Calculated properties

r2SCAN on r2SCAN+rVV10 geometries run on a free-standing (110) film of 12 cation layers cut from polar orthorhombic (Pca21) Hf0.5Zr0.5O2, polar axis c, Hf and Zr in alternate planes, bare (remark: not checked against measurements) finished: surface energy (mean of both faces) = 1.73 J/m², energy relative to the bulk monoclinic (P21/c) phase = 385.7 meV per cation, energy of the crystal that it was cut from relative to the bulk monoclinic (P21/c) phase = 55.3 meV per cation, magnitude of the difference between its faces' vacuum levels = 0.01 eV
LAK + Boltzmann transport with a constant mean free path run on Nb5Te4 [I4/m], r2SCAN structure (remark: not checked against measurements) finished: transverse orbital magnetoresistance Δρ/ρ (averaged over three axes, with field times mean free path at 100 T nm) = 1.7 %, transverse orbital magnetoresistance Δρ/ρ (averaged over three axes, with field times mean free path at 1000 T nm) = 57 %, longitudinal orbital magnetoresistance Δρ/ρ (averaged over three axes, with field times mean free path at 100 T nm) = 0.97 %, longitudinal orbital magnetoresistance Δρ/ρ (averaged over three axes, with field times mean free path at 1000 T nm) = 23 %
CCSD(T)//ωB97X-D3(BJ) run on dissociative electron attachment to gas-phase CFBr₃ yielding CFBr₂⁻ + Br (remark: not checked against measurements) finished: thermochemical threshold energy at 0 K = 0.12 eV
r2SCAN+rVV10 run on one Na atom on free-standing graphene with a six-atom hole (one ring) whose 6 rim atoms each carry one H, where it lands finished: Bader charge of Na = 0.91 e, Hirshfeld moment of Na = 0.00 μB, net spin moment = 0 μB, shortest Na-C distance = 2.54 Å
rev-vdW-DF2 run on single platinum solute atom on a substitutional site 1.9 Å below the (100) surface of palladium finished: height of Pt above the clean surface's top atoms = -1.92 Å, displacement of Pt from the lattice site = 0.01 Å, distance from Pt to the nearest Pd = 2.75 Å, Bader charge of Pt = -0.12 e, largest displacement of a host atom = 0.01 Å
ωB97M-V//ωB97X-D3(BJ) run on gaseous OsH3⁺, cation of: osmium trihydride finished: ground-state spin multiplicity = 3
LDA run on wurtzite AlN with 16.7% B on the cation sublattice, (0001) film at +1% biaxial strain, one quasi-random Al40B8N48 cell (remark: not checked against measurements) finished: longitudinal sound speed along c at open circuit = 11.01 km/s
HSE06 run on zinc-blende SiGe [F-43m], Tc on Si's site, an ordered alloy, net spin 2 μB at charge +1 and 1 μB at charge 0 (remark: such energies were too low in their lab check) finished: vertical emission energy if radiative (electron capture at charge +1) = 0.99 eV, vertical photoionization energy (hole release from charge +1) = 0.10 eV
r2SCAN+rVV10 run on wurtzite AlN with Ca on 8.33% of the cation sites and Si on 8.33% of the cation sites, (0001) film at -2% biaxial strain, one quasi-random Al40Ca4Si4N48 cell, single domain finished: clamped-ion piezoelectric constant e33 = -0.53 C/m², internal-strain part of the piezoelectric constant e33 = 1.67 C/m², clamped-ion elastic constant C33 = 488 GPa
optB88-vdW//rev-vdW-DF2 run on SiI(ads) on Mo(321) (remark: the same calculation in rev-vdW-DF2 missed its lab check) finished: formation energy (against SiH4(g), HI(g) and H2(g)) = -2.14 eV
a collision-limit estimate on ωB97M(2)//PBE0-D3(BJ) run on gas-phase reaction Si(tBu)(OMe)3 → Si(OMe)3 + tBu (remark: not checked against measurements) finished: log10 of an upper bound on the high-pressure rate constant in s⁻¹ (200 °C) = -20.4, log10 of an upper bound on the high-pressure rate constant in s⁻¹ (300 °C) = -13.3, log10 of an upper bound on the high-pressure rate constant in s⁻¹ (400 °C) = -8.4
LAK on r2SCAN geometries run on amorphous mixed oxide of indium, gallium and zinc in the atomic proportions 2:1:1, Ga atom (neighbours O at 1.87, 1.92, 1.96 and 2.07 Å; nearest metal Zn at 2.94 Å; 1.86 Å from the defect) with the most spin in its sphere at an O vacancy (charge +1; the missing O was bonded to 1 In, 2 Ga and 1 Zn; nearest metals Ga at 1.8 Å, Ga at 1.9 Å, In at 2.2 Å, Zn at 2.2 Å and In at 3.7 Å) (remark: not checked against measurements; a learned potential made the glass; the isotropic part lacks core polarization; this form is never the stable one in HSE06) finished: isotropic ⁶⁹Ga hyperfine coupling = 598 MHz, principal ⁶⁹Ga hyperfine value (smallest in size) = 559 MHz, principal ⁶⁹Ga hyperfine value (middle in size) = 562 MHz, principal ⁶⁹Ga hyperfine value (largest in size) = 674 MHz
DD-PBE0 run on F_O defect in a-In-Ga-Zn-O with a cation ratio of In:Ga:Zn = 2:3:1, at an O site originally bonded to Ga at 1.86 Å, Ga at 1.87 Å, In at 2.30 Å, Fermi level at the conduction band minimum, against ½F2 and ½O2 (remark: a learned potential made the glass; not checked against measurements; one site in one model) finished: formation energy (charge +1) = -0.21 eV, formation energy (charge -1) = 0.12 eV
LAK + Boltzmann transport with a constant mean free path run on silver(II) oxide [P4₂/mmc, tetragonal], r2SCAN structure (remark: not checked against measurements) finished: transverse orbital magnetoresistance Δρ/ρ (averaged over three axes, with field times mean free path at 100 T nm) = 0.72 %, transverse orbital magnetoresistance Δρ/ρ (averaged over three axes, with field times mean free path at 1000 T nm) = 24 %, longitudinal orbital magnetoresistance Δρ/ρ (averaged over three axes, with field times mean free path at 100 T nm) = 0.23 %, longitudinal orbital magnetoresistance Δρ/ρ (averaged over three axes, with field times mean free path at 1000 T nm) = 7.7 %
LAK on r2SCAN geometries run on gallium zinc oxide (amorphous, 1 Ga per 1 Zn), O atom (bonded to 1 Ga and 3 Zn at 1.87 to 2.12 Å), defect-free, quenched sample 1 (remark: such values missed their lab check; a learned potential made the glass) finished: quadrupole coupling C_Q of ¹⁷O = 2.11 MHz
PBEsol on r2SCAN geometries run on gallium antimonide [F4̄3m, cubic], Al substituting for Ga at an intrinsic stacking fault (ISF) on (111), charge 0 (remark: not checked against measurements) finished: segregation energy (on the site nearest the fault plane, negative if bound) = -0.016 eV